compound, symmetry, system, theory, remark, result
cobalt gallium boride (Co21Ga2B6), Fm-3m, (1 1 1) surface, the study of adsorption in BEEF-vdW (on RPBE's structures), -, spread of the adsorption energy of O over BEEF-vdW's ensemble 0.23 eV
lutetium tantalum germanide (LuTaGe), P4/nmm, -, DFT (r2SCAN), -, density 11.83 g/cm³; energy above competing phases -12 meV/atom; cohesive energy 6.05 eV/atom; states at Fermi level 0.36 per eV per atom
TaAl3LaSr3O12, Amm2, "neutral O vacancy, O-rich chemical potentials", DFT (r2SCAN), -, defect formation energy -0.25 eV
U2C2Se, C2/c, (3 1 -1) surface, r²SCAN+rVV10, -, work function 3.23 eV
antiperovskite La3AlN, Pm-3m, (100) surface, DFT (r2SCAN), -, surface energy 0.87 J/m²
HgZn2O3, Fdd2, interstitial Ni, DFT (r2SCAN), with the framework broken, binding energy of one added Ni atom -0.82 eV
lead yttrium copper sulfide (PbYCuS3), Pnma, -, hybrid DFT (HSE06), -, computed least direct gap 2.53 eV
Cr2ZrO8, P-3m1, -, DFT (r2SCAN), -, energy of formation -2.27 eV per atom
yttrium bismuth chromium oxide (Y6Bi17CrO36), P1, -, hybrid DFT (HSE06), -, computed least direct gap 3.33 eV
intermetallic Ca2Ga3, Immm, (0 1 0) surface, DFT (r2SCAN), -, surface energy 0.65 J/m²
intermetallic Zr2ZnGa2, P4/mbm, (0 0 1) surface, the study of adsorption in HSE06+D4 (starting from r²SCAN's structures), -, adsorption energy of N by HSE06+D4 -3.72 eV
Li2CaGd3Ru2O12, P1, -, DFT (r2SCAN), -, bulk modulus 125 GPa